First-principles data

- Sr4CaCr2O6S2 (P-4m2): r²SCAN electron effective mass for density of states calculations 3.3 m₀, effective density of states in the conduction band at 300 K 1.5e+20 cm^-3, separation between the lowest conduction band and the next one of the same spin 0.01 eV, hole eff. mass 4.0 m₀, hole DOS effective mass 6.1 m₀, effective valence band density of states (300 K) 3.7e+20 cm^-3
- orthorhombic Sn$_{2}$Co$_{3}$CuS$_{8}$ (Imm2): r²SCAN EFG tensor eigenvalue V$_{zz}$ for Cu 1.74 ×10²¹ V/m², asymmetry parameter of the electric field gradient at Cu 0.39, size of the Cu NMR quadrupolar coupling C$_{Q}$ 9.23 MHz, maximum copper nuclear quadrupole resonance (NQR) frequency 4.73 MHz, EFG tensor eigenvalue V$_{zz}$ for Sn -3.86 ×10²¹ V/m², asymmetry parameter of the electric field gradient at Sn 0.47